How well do first-principles methods describe CaC2-type LuC2?

Lattice constant c
- calculated, DFT-PBE: 6.044 Å
- calculated, DFT (LDA): 5.948 Å
- calculated, r²SCAN0: 6.013 Å
- calculated, PBE0: 6.024 Å
- calculated, B3LYP: 6.055 Å
- calculated, vdW-DF-cx: 6.014 Å
- calculated, DFT-r2SCAN: 6.033 Å
- calculated, DFT-HSE06: 6.027 Å
- calculated, vdW-DF2: 6.123 Å
- calculated, optB88-vdW: 6.041 Å
- calculated, BEEF-vdW: 6.064 Å
- calculated, HSE06+D3: 5.99 Å
- calculated, vdW-DF3-opt2: 6.023 Å
- calculated, DFT-PBEsol: 5.993 Å
- expt.: 5.964 Å (CaC2 type, 297 K, neutron diffraction)

Density
- calculated, r²SCAN+rVV10: 8.77 g/cm³
- calculated, DFT-r2SCAN: 8.67 g/cm³
- calculated, DFT-PBE: 8.58 g/cm³
- calculated, r²SCANh: 8.64 g/cm³
- calculated, DFT-PBEsol: 8.948 g/cm³
- expt.: 8.728 g/cm³ (X-ray)
- expt.: 8.73 g/cm³

Formation energy
- calculated, DFT-PBE: -0.146 eV/atom
- calculated, PET-MAD (a learned potential that was trained on r²SCAN), at its own relaxed structure and not DFT's: -0.292 eV/atom
- calculated, DFT (LDA): -0.183 eV/atom
- calculated, r²SCANh: -0.295 eV/atom
- calculated, DFT-PBEsol: -0.172 eV/atom
- calculated, HSEsol: -0.197 eV/atom
- calculated, PET-OMat (a learned potential that was trained on PBE), at its own relaxed structure and not DFT's: -0.199 eV/atom
- calculated, DFT-HSE06: -0.172 eV/atom
- calculated, MACE-MPA-0 (a learned potential that was trained on PBE), at its own relaxed structure and not DFT's: -0.182 eV/atom
- calculated, revPBE: -0.123 eV/atom
- calculated, PBE0: -0.164 eV/atom
- calculated, r²SCAN+D3: -0.324 eV/atom
- calculated, HSE06+D3: -0.219 eV/atom
- calculated, DFT-r2SCAN: -0.312 eV/atom
- expt.: -117 kJ/mol, or -0.404 eV/atom (formation enthalpy, 298 K)

Lattice constant a
- calculated, OFR2: 3.531 Å
- calculated, rVV10: 3.598 Å
- calculated, DFT-PBE: 3.571 Å
- calculated, DFT-r2SCAN: 3.566 Å
- calculated, PBE+D3: 3.533 Å
- calculated, DFT-HSE06: 3.576 Å
- calculated, PBE0: 3.576 Å
- calculated, DFT (LDA): 3.47 Å
- calculated, SCAN: 3.546 Å
- calculated, DFT-PBEsol: 3.51 Å
- calculated, revPBE: 3.602 Å
- calculated, RPBE: 3.613 Å
- calculated, AM05: 3.518 Å
- calculated, HSE06+D3: 3.529 Å
- expt.: 3.563 Å (CaC2 type, 297 K, neutron diffraction)

Band gap
- calculated, vdW-DF-cx: 0.00 eV
- calculated, AM05+SOC: 0.00 eV
- calculated, DFT-PBE: 0.00 eV
- calculated, r²SCAN+rVV10: 0.00 eV
- calculated, optB88-vdW: 0.00 eV
- calculated, DFT-PBEsol: 0.00 eV
- calculated, DFT-r2SCAN: 0.00 eV
- calculated, r²SCANh: 0.00 eV
- calculated, revPBE+D3(BJ): 0.00 eV
- calculated, DFT (LDA): 0.00 eV
- expt.: 0 eV (a metal, no gap)

Superconducting temperature
- calculated, DFT-r2SCAN: 3.3 K
- calculated, r²SCAN, by McMillan's formula: 4.2 K
- calculated, r²SCAN, by Allen and Dynes formula: 4.3 K
- expt.: 3.33 K